HSE06+D3 run on Sc2BiSbTe6 (Pm), sheet, 2 layers finished: calculated minimum vertical band gap = 0.310 eV
HSE run on MnPt₆Zn₅ (010) (Cmmm, orthorhombic), 18.1 Å thick (remark: not the ground state) finished: N(E) within ~0.2 eV of E_F = 0.209 states/eV per atom, spin polarization near E_F = -8.46 %, largest local magnetic moment (spin contribution) = 4.314 μ_B
OFR2 run on CaY2Cu6 (P6/mmm), neutral Cu interstitial, 27-atom cell finished: N(E) within ~0.4 eV of E_F = 0.584 states/eV per atom
r²SCAN run on K₃ScCl₆ (R-3, rhombohedral) finished: calculated largest spacing between adjacent energy levels near the Fermi level = 4.673 eV, calculated energy gap between occupied and unoccupied states = 4.673 eV
r²SCAN run on Ni₄Cu₂Ag₂InSn₃ (Imm2, orthorhombic) finished: ΔE_f = 0.0 eV atom⁻¹
vdW-DF2 run on Zr2Ni4InGa (P-3m1) finished: N(E) within ~0.2 eV of E_F = 0.687 states/eV per atom
r²SCAN run on ordered RuGe₀.₅Si₀.₅ (P2₁, monoclinic) finished: minimum nearest-neighbour distance = 2.396 Å
GGA-PBEsol run on Y₂TiPd₉ (P4/mmm, tetragonal), neutral palladium vacancy (site 4 of 4), supercell of 24 atoms finished: N(E) within ~0.4 eV of E_F = 0.412 states/eV per atom
r²SCAN+SOC run on Ba3In2Ge2 (Immm), (100) surface, 11.2 Å film finished: WF = 3.2 eV
r²SCAN run on CdZn5Se4Te2 (P31m) finished: G_H = 25.43 GPa, Young's modulus (Voigt–Reuss–Hill average) = 66.45 GPa, C11 = 93.26 GPa, C12 = 43.29 GPa, C13 = 32.77 GPa, C33 = 111.3 GPa
r²SCAN run on In₃AsSb₂ (P1, triclinic), neutral arsenic vacancy, 36-atom cell, chemical potentials of the pure elements (remark: doubtful: it includes the strain energy of another functional's geometry) finished: ΔE_f = 0.2 eV
HSE run on MgCu₂I₄ (I-42m, tetragonal) finished: lattice parameter a = 6.181 Å, c-axis lattice parameter = 12.34 Å, density = 4.642 g cm⁻³, ⟨d_NN⟩ = 2.664 Å, average distance from Cu to its 4 nearest neighbors = 2.650 Å